Simulation summary

amorphous SiO₂ with 4.1 OH per 100 Å² of surface, reaction O-H* + Ru(PhEt)(Et-chd) → O-Ru(PhEt)(Et-chd·H)* (Ru(PhEt)(Et-chd) = (1-ethyl-1,4-cyclohexadiene)(ethylbenzene)ruthenium) at a full inhibitor layer of (dimethylamino)trimethylsilane (bound by SiMe3(NMe2) + H* → SiC3H9* + C2H7N; 2.8 per nm²), cell footprint 1.45 nm², gas pressure set to 10 Pa by transition-state theory on r²SCAN+rVV10 (remark: not checked against measurements; a higher saddle may lie on the way; a spectator ligand has slipped on or left its metal; an unconfirmed saddle; crowded by its periodic images; one patch of a glass that a learned potential made; the slab has a lower form; with estimated vibrations) => Arrhenius activation energy at 250 °C, relative to the adsorbed state 3.64 eV, log₁₀ of the Arrhenius prefactor for the surface reaction starting from the adsorbed state, in s⁻¹, at 250 °C 13.0, common logarithm of the forward reaction rate coefficient (per second, from the adsorbed state) at 250 °C -22.1, log₁₀ of the forward reaction rate per surface site (s⁻¹) at 250 °C, back reaction ignored -32.1